Formula	Symmetry	Method	Formation enthalpy [eV atom⁻¹]
Au3AsSe3	R3c, #161	SevenNet-l3i5 (machine-learned potential)	-0.06